Computed values

BaIn2Te4 (#66) | r2SCANh | E_f: -1.03 eV per atom
Y2GaN3 (#15) | r2SCAN meta-GGA | E_f: -1.35 eV per atom
Ag2ZnCoS3 (#6) | r2SCAN+rVV10 | E_f: -0.44 eV per atom
BaLaMnF7 (#2) | r2SCAN+U | E_f: -3.94 eV per atom
Mg3AsP (#156) | r2SCAN+rVV10 | E_f: -0.77 eV per atom
AgInS2 (#227) | r2SCAN meta-GGA | E_f: -0.53 eV per atom
Ba2CaMgSi2 (Pmc21) | r2SCAN meta-GGA | E_f: -0.47 eV per atom
CuZnCoFeS4 (P-421m) | r2SCAN+rVV10 | E_f: -0.60 eV per atom
AuCrSnTe5 (#65) | r2SCAN+rVV10 | E_f: -0.09 eV per atom
Zn4GeSb4 (P-43m) | r2SCAN+D4 | E_f: 0.09 eV per atom
In5Ge3 (#115) | DFT (PBEsol) | E_f: 0.03 eV per atom
NbVCo (#74) | DFT (PBEsol) | E_f: -0.20 eV per atom
ZnS (#181) | r2SCAN meta-GGA | E_f: -0.80 eV per atom [lab value: ZnS (cubic, F-43m): formation enthalpy = -205.2 kJ/mol (298 K)]
Cr3SiP2 (#62), no spin | r2SCAN meta-GGA | E_f: -0.28 eV per atom
PtVSbS6 (#2) | r2SCAN+rVV10 | E_f: -0.55 eV per atom
Mn9Pd9C2 (#84) | r2SCAN meta-GGA | E_f: -0.24 eV per atom
AlGe3N5 (#12) | r2SCAN meta-GGA | E_f: -0.45 eV per atom
PbSnS3 (#62) | r2SCAN+rVV10 | E_f: -0.60 eV per atom
TiCo2Zn (I4/mmm) | r2SCAN meta-GGA | E_f: -0.29 eV per atom
ZnRh2SnO6 (#12) | r2SCAN+rVV10 | E_f: -1.32 eV per atom
SrLaCrTcO6 (#4) | r2SCAN+U | E_f: -2.84 eV per atom
NaAuHfO3 (#12) | r2SCAN meta-GGA | E_f: -2.36 eV per atom
AgNbO3 (#221) | r2SCAN meta-GGA | E_f: -2.05 eV per atom
SbAs (#166) | r2SCAN+rVV10 | E_f: 0.00 eV per atom
Nb3C2N (#194) | r2SCAN meta-GGA | E_f: -0.80 eV per atom
YCrMoN4 (#91) | r2SCAN meta-GGA | E_f: -0.90 eV per atom
La3MoO6 (P-1) | r2SCAN meta-GGA | E_f: -3.23 eV per atom
LaSc3Si3 (#2) | r2SCAN meta-GGA | E_f: -0.80 eV per atom
BiCuNi2O6 (#65) | r2SCAN+U+rVV10 | E_f: -1.02 eV per atom
TiNi (#14), no spin | r2SCAN meta-GGA | E_f: -0.37 eV per atom [lab value: TiNi (phase not stated): formation enthalpy = -15.9 kcal/mol (298 K)]
BiCrGeO5 (P212121) | r2SCAN+U+rVV10 | E_f: -1.92 eV per atom
SiS3 (#14) | r2SCAN+rVV10 | E_f: -0.47 eV per atom